Computed values

- PbSn8Ge in P4/m, #83: HSEsol (remark: doubtful: the cell and its end members may not have kept one structure) E_mix (ref. Sn4Pb and Sn4Ge, both I4/m) 8.028 meV atom⁻¹